First-principles data

Rb2MgVCl6 (space group Pmma)
functional: r2SCAN
maximum magnetic moment on an individual atom: 2.40 μB
magnetization: 0.00 T
energy of the lowest non-ferromagnetic order relative to the ferromagnetic state: -143 meV per magnetic atom

HgCd2O3 (space group C2)
functional: r2SCAN
magnetic moment per atom: 0.00 μ_B/atom

Nb3SiO5 (space group C2/m)
functional: the learned potential PET-MAD, at its own relaxed structure and not DFT's
average atomic volume at the MLIP-relaxed geometry: 12.06 A^3/atom
MLIP formation energy of the MLIP-relaxed structure: -2.344 eV/atom
energy above hull after MLIP-only relaxation: 140 meV per atom

LiHg2InTe4 (space group I-42m)
functional: r²SCAN+rVV10
formation energy: -0.45 eV/atom

antiperovskite Fe3GaN
functional: PBE
formation energy: -0.16 eV/atom

OsPS (space group P21/c)
functional: r2SCAN
incompressibility: 206 GPa

RbLiMgI4 (space group I-4), compare: mixture
functional: LDA against the same mixture
ΔE_LDA vs. competing-phase mixture: 24 meV per atom

LiIrSi (space group Pnma)
functional: r2SCAN
formation energy: -0.71 eV/atom

TlPb2SbTe4 (space group R3m)
functional: HSE06
calculated smallest direct band-gap energy E_g,dir: 0.49 eV

CaC2 (space group I4/mmm)
functional: r2SCAN
D_calc: 2.23 g/cm3
ΔE vs. competing phases: 94 meV per atom
cohesive energy: 5.91 eV/atom
experiment: density 2.21 g/cm³ (tetragonal)

Tl2MgO4 (space group P4122)
functional: HSE06
calculated smallest direct band-gap energy E_g,dir: 1.17 eV
D_calc: 8.74 g/cm3

(S2OF2)(CF4) (space group P1)
functional: r²SCAN+D3
calculated smallest direct band-gap energy E_g,dir: 3.51 eV

NaCr4O2N3 (space group R-3m)
functional: r2SCAN
magnetic moment per atom: 0.00 μ_B/atom

Rb2ZrO3 (space group Cmcm)
functional: r²SCAN+rVV10
formation energy: -2.71 eV/atom

La3NiAs5 (space group P63/mcm)
functional: r2SCAN
D_calc: 6.86 g/cm3
ΔE vs. competing phases: 202 meV per atom
cohesive energy: 4.54 eV/atom
density of states at the Fermi level: 0.38 per eV per atom

Li2Th3Sb2O4 (space group I4/mmm)
functional: r2SCAN
formation energy: -2.72 eV/atom

Ba3Mn9Sb2As6 (space group I4mm)
functional: r²SCAN+rVV10
maximum magnetic moment on an individual atom: 4.24 μB
magnetization: 0.13 T
modulus of the electron spin polarization P(E_F): 32 %
energy of the lowest non-ferromagnetic order relative to the ferromagnetic state: -339 meV per magnetic atom

LuGaF6 (space group Fm-3m)
functional: r2SCAN
D_calc: 4.61 g/cm3
ΔE vs. competing phases: 32 meV per atom
cohesive energy: 5.17 eV/atom

Ba2LuBiO6 (space group Fm-3m)
functional: a fit to the RPA's screening (on r²SCAN's bands)
screening wavenumber: 1.38 Å⁻¹

CaHPO4·2H2O (space group Cc)
functional: r²SCAN+rVV10
formation energy: -1.92 eV/atom
experiment: formation enthalpy -576 kcal/mol for CaHPO4(H2O)2 (298 K)

Mn2FeZn (space group P4/nmm), double counting: fixed, kelvin: 600
functional: PBEsol+DMFT at 600 K with a fixed double counting
proportion of states on the magnetic ions at the poorer edge of the DMFT band gap, defined as 0 if the gap is absent or set by a broad band: 0.0 %

CsCoO2 (space group I-42d)
functional: a study of an altermagnet's splitting in HSE06 (with r²SCAN's k-mesh correction)
remark: from a coarse k-mesh
HSE06 mean altermagnetic band splitting: 0.019 eV

CsKMgPb (space group P4/nmm)
functional: r2SCAN
cell volume per atom: 50.9 A^3/atom

MnTi2VO8 (space group Cm)
functional: PBE
magnetic moment per atom: 0.00 μ_B/atom

CeRh4In3 (space group P4/mmm)
functional: PBE
magnetic moment per atom: 0.03 μ_B/atom

Na5InS4 (space group P21/m)
functional: HSE06
calculated smallest direct band-gap energy E_g,dir: 3.06 eV

Ca3PtI4 (space group P-3m1)
functional: r²SCAN+rVV10
remark: the crystal is unstable
ΔE for release of solid I: 1.59 eV per I atom

Cs2MnCl5 (space group P4/mmm)
functional: r²SCAN+U+rVV10
maximum magnetic moment on an individual atom: 3.77 μB
magnetization: 0.00 T
energy of the lowest non-ferromagnetic order relative to the ferromagnetic state: -47 meV per magnetic atom

RbBeSb (space group P63/mmc)
functional: HSE06
calculated smallest direct band-gap energy E_g,dir: 1.52 eV

LiTi2Cu4In (space group R-3m)
functional: r2SCAN
incompressibility: 118 GPa

NbVO4 (space group I-4)
functional: r²SCAN+rVV10
cell volume per atom: 11.0 A^3/atom

Li2CuCr2O8 (space group P-1)
functional: r2SCAN
maximum magnetic moment on an individual atom: 0.60 μB
magnetization: 0.00 T
energy of the lowest non-ferromagnetic order relative to the ferromagnetic state: -21 meV per magnetic atom